First-principles data

| Formula | System | Functional | Remark | Calculated change in the band gap on doping (between the host-like band edges) [eV] |
|---|---|---|---|---|
| heavily N-doped diamond (Fd-3m, doping concentration 2.8 × 10²¹ cm⁻³, 1.56% of C lattice sites) | ordered doping, neutral 3m-symmetry centers, lattice parameters constrained to undoped r2SCAN values, excluding spin-orbit coupling | DFT (r2SCAN) | not checked against measurements; other states lie between the host-like edges | -0.056 |
| heavily indium-doped ZnO (P63mc, 2.78% of the zinc replaced, 1.2×10²¹ dopant atoms/cm³) | regularly spaced neutral dopants, constrained to the pristine r2SCAN cell, no SO coupling | TASK on r2SCAN geometries | the same calculation in HSE06 missed its lab check | -0.189 |
| Al-doped InGaZnO4 (R3m, 4% of Zn sites, 4.9×10²⁰ cm⁻³) | crystal with separate Ga and Zn layers, neutral dopants in a periodic supercell, undoped r2SCAN lattice parameters, without SOC | DFT (r2SCAN) | the same calculation in HSE06 missed its lab check | 0.008 |
| β-Ga2O3 (C2/m) with Cl on 1.67% of the O sites (9.5×10²⁰ cm⁻³) | periodic array of neutral dopants, site beside 3 Ga (1 of them tetrahedral), at the undoped r2SCAN lattice, no spin-orbit coupling | LAK on r2SCAN geometries | the same calculation in HSE06 missed its lab check | 0.012 |
| bulk InAs (F-43m) in which 1.56% of the indium sites are occupied by zinc (impurity density 2.8×10²⁰ cm⁻³) | periodically arranged neutral impurities, cell dimensions from r2SCAN+rVV10 for the undoped crystal, no spin-orbit interaction | LAK on r2SCAN geometries | the same calculation in HSE06 missed its lab check | -0.009 |
| bulk SiGe (F-43m) in which 3.12% of the silicon sites are occupied by phosphorus (impurity density 7.3×10²⁰ cm⁻³) | ordered alloy supercell, periodic charge-neutral doping, pristine r2SCAN lattice constants, SOC not included | TASK on r2SCAN geometries | the same calculation in HSE06 missed its lab check | -0.023 |
| C2/m β-Ga2O3 with 2.5% W substitution on the Ga sublattice (9.5×10²⁰ dopants/cm³) | periodic supercell, dopant charge state q = 0, site next to 6 O, undoped r2SCAN cell parameters, SOC not included | LAK on r2SCAN geometries | the same calculation in HSE06 missed its lab check; dopant states pin the Fermi level, so the carrier count is an estimate | 0.085 |
| Al-substituted Si3Ge (P-4m2, 3.12% of Ge atoms replaced, dopant density 3.8×10²⁰ cm⁻³) | ordered alloy supercell, periodic charge-neutral doping, pristine r2SCAN lattice constants, SOC not included | DFT (r2SCAN) | the same calculation in HSE06 missed its lab check | -0.032 |
| bulk SiGe (F-43m) in which 0.926% of the germanium sites are occupied by tin (impurity density 2.2×10²⁰ cm⁻³) | ordered alloy supercell, periodic charge-neutral doping, pristine r2SCAN lattice constants, SOC not included | LAK on r2SCAN geometries | the same calculation in HSE06 missed its lab check | -0.007 |
| In2O3 (Ia-3) with Sn on 1.56% of the In sites (4.8×10²⁰ cm⁻³) | periodic array of neutral dopants, site beside 6 O, at the undoped r2SCAN lattice, site symmetry -3, no spin-orbit coupling | LAK on r2SCAN geometries | the same calculation in HSE06 missed its lab check; another form is close in energy, and other methods may prefer it | -0.028 |
| Ge (Fd-3m) with Al on 3.12% of the Ge sites (1.4×10²¹ cm⁻³) | periodic array of neutral dopants, at the undoped r2SCAN lattice, no spin-orbit coupling, conduction band edge taken at L | TASK on r2SCAN geometries | the same calculation in HSE06 missed its lab check; the band edge that is followed isn't the host's outermost in this method | 0.004 |
| InP (F-43m) with Te on 6.25% of the P sites (1.2×10²¹ cm⁻³) | periodic array of neutral dopants, at the undoped r2SCAN+rVV10 lattice, no spin-orbit coupling | TASK on r2SCAN geometries | the same calculation in HSE06 missed its lab check | -0.021 |